Formula	Functional	Remark	Forward barrier E_a,fwd, referenced to the adsorbed reactant [eV]
surface dissociation step SiHI* + * → SiI* + H* on Ni/Si-terminated NiSi(111)	optB88-vdW//rev-vdW-DF2	the same calculation in rev-vdW-DF2 missed its lab check; the saddle has no imaginary mode on a rigid slab	0.57
dissociation of adsorbed CH3CH2CH2 into adsorbed CH3CHCH2 and H on W(110)	rev-vdW-DF2	this method missed its lab check	0.24